gas-phase dissociative electron attachment e⁻ + tBuSH → StBu + H⁻, parent molecule: tert-butanethiol; PBE0-D3(BJ)//ωB97X-D3(BJ) (remark: not checked against measurements); thermodynamic threshold (T = 0 K): 3.02 eV
a-InGaZnO₄ obtained at a quenching rate of 270 K ps⁻¹, Zn atom (bonded to 5 O; 3.46 Å from the defect) at an O vacancy (charge 0; the missing O was bonded to 2 Ga and 1 Zn; nearest metals Zn at 1.6 Å, Ga at 1.8 Å, Ga at 1.8 Å, Zn at 3.2 Å and In at 3.4 Å); HSE06 on r2SCAN geometries (remark: such values missed their lab check; a learned potential made the glass); ⁶⁷Zn C_Q: -23.2 MHz
BCl₃ on hydroxylated m-HfO₂ (1̄11) with 2.3 on-top OH, 2.3 bridging OH and 2.3 co-adsorbed H₂O molecules per nm², molecular adsorption, coverage 0.76 nm⁻²; rev-vdW-DF2//r2SCAN+rVV10 (remark: not checked against measurements; partly dissociated, with a bond stretched by over 18%; a bond of the surface opens); binding energy to the surface (negative if bound): -1.81 eV
the gas-phase reaction TaCl4(OiPr) → TaCl4(OH) + propene; transition-state theory on PBE0-D3(BJ) (remark: not checked against measurements); log10[k∞(200 °C)/s⁻¹]: -4.2; log10[k∞(300 °C)/s⁻¹]: -1.0; log10[k∞(400 °C)/s⁻¹]: 1.3
GaAs(110) surface with every top-layer Ga capped by one OH and every top-layer As capped by one H, reaction O-H* + Hf(NMe2)4 → O-Hf(NMe2)3* + HNMe2 (first ligand exchange), surface supercell of 1.35 nm²; RPBE//r2SCAN+rVV10 (remark: r2SCAN+rVV10 missed its lab check on barriers; a barrierless path may exist; a lower path may exist); transition-state energy relative to the adsorbed state: 0.04 eV; energy of the transition state above the separated reactants: 0.88 eV; E_b,rev referenced to the adsorbed products: 0.78 eV; max(E_j − E_i) over all states i and later states j of the reaction path, including the desorbed state: 0.88 eV
GaP (gallium phosphide), v(P)–v(Ga) complex, charge +1, spin 1/2, about Cs symmetry, nucleus: P with 4 Ga at 2.36 to 2.38 Å, 3.84 Å from the atom with the most spin; PBEsol on HSE06 geometries; Voronoi spin population of the atom: 0.041 electrons
solid Co(C6H10)(C5H5) (C6H10 has SMILES C=CCCC=C), molecular crystal, space group Pc, 2 formula units per primitive cell, an ordered model of a disordered crystal; rev-vdW-DF2; mean bond length ⟨d(Co–C)⟩: 2.052 Å; shortest non-bonded C...H distance between molecules: 2.62 Å; smallest intermolecular H–H separation: 2.14 Å; smallest intermolecular C–C separation: 3.49 Å; shortest non-bonded Co...C distance between molecules: 3.92 Å
Mo(110), with half a layer of O in threefold hollows (2×1), C atom (bonded to O and Ru) of intact adsorbed tricarbonyl(1,3-cyclohexadiene)ruthenium, coverage 0.89 per nm²; r2SCAN on r2SCAN+rVV10 geometries (remark: at best metastable, as a reacted form is lower); atoms-in-molecules (AIM) charge on C in the ground state: 1.05 e; net Bader charge of the core-ionized carbon atom, core-hole charge included: 0.39 e; increase in the adsorbate's Bader electron population with the core hole (an overestimate of the charge transfer): 0.95
gas-phase dissociative ionization e⁻ + Ga(EtCp)Me → Ga(EtCp) + CH3⁺ + 2 e⁻; r2SCAN-D4//ωB97X-D3(BJ) (remark: not checked against measurements); thermodynamic threshold (T = 0 K): 10.46 eV
amorphous SiO2 with 4.1 OH per nm², reaction C5H9O2* + H2 → tBuCOOH + H* at a full inhibitor layer of pivalic acid (bound by tBuCOOH + OH* → C5H9O2* + H2O; 2.8 per nm²), 1.45 nm² cell, gas at 10 Pa; transition-state theory on ωB97M-V//r2SCAN+rVV10 (remark: r2SCAN+rVV10 missed its lab check on layers' densities and losses; one patch of a glass that a learned potential made; the slab has a lower form); Arrhenius activation energy of the surface reaction starting from the adsorbed state at 250 °C: 2.07 eV; log k (base 10, k in s⁻¹) for the surface reaction from the adsorbed state at 250 °C: -10.1; log10(k_−1/s⁻¹) for the reverse step at 250 °C: -0.1; log10 of the desorption rate constant of the gaseous product in s⁻¹ at 250 °C: 12.7; log10 of the reaction probability per surface collision at 250 °C: -22.4
gas-phase reaction TaCl4(OMe) → TaCl4 + OMe; PBE0-D3(BJ); Ta-O bond length to the leaving ligand in the reactant: 1.842 Å; total bond order to the leaving ligand (Wiberg-Mayer analysis): 1.13; inverse compliance constant of the breaking bond: 469 N/m; Bader fragment charge of the leaving ligand before dissociation: -0.47 e; electronic dissociation energy to unrelaxed fragments: 477 kJ mol⁻¹
HfCp(NMe2)3 adsorbed on W(110), with half a layer of O in threefold hollows (2×1), coverage 0.88 per nm², reacted: split into HfC9H17N2 (on O and W) and C2H6N (on W), 1 Hf-N bond opened; rev-vdW-DF2 (remark: not checked against measurements; other products may be lower); reactive adsorption energy E_ads vs. gas-phase adsorbate (more negative = stronger binding): -2.05 eV
diamond cubic Si (Fd-3m), Ta on Si's site, charge +1, atom: Si with 4 Si at 2.36 to 2.43 Å and 1 Ta at 3.16 Å, 3.2 Å from the defect; r2SCAN ΔSCF (remark: such values missed their lab check; one k-point can split like atoms by about 0.3 eV; the frozen core may make Si's shifts 10 to 20% too large); Si 2p binding energy shift with respect to the pristine bulk: 0.46 eV; initial-state Si 2p binding-energy shift with respect to the pristine crystal: 0.53 eV; core-hole screening component of the silicon 2p XPS chemical shift vs. the defect-free crystal: -0.07 eV
Ni2Al3 (P-3m1), antisite disorder, long-range order parameter 0.00, where 1 is ordered and 0 random; LDA on PBEsol geometries (remark: the lattice partly rebuilt itself on relaxing; a cell changed shape, which a film might not allow); DOS at E_F: 0.38 states/(eV atom); energy per atom relative to the perfect crystal: 0.254 eV per atom
second transition state in the aqueous cleavage of the Si-O bond of Si(OH)2F-OSi(OH)3 (a cluster model of SiO2) by water (helped by H2PO4⁻), 3 further explicit waters, etchant at 1 mol/L, associative path; at this point: 2 H transfers; B3LYP-D4/C-PCM; Si–O_LG distance (LG: leaving group): 1.666 Å; magnitude of the unstable-mode frequency: 638 cm⁻¹
gaseous InMe(Me-amd), name: (N,N'-dimethylacetamidinato)(methyl)indium; ωB97X-D3(BJ); r(In-C) (center to ligand): 2.181 Å; r(In-N) (center to ligand): 2.235 Å; C–In–N angle: 111 degrees; nitrogen–indium–nitrogen angle: 60 degrees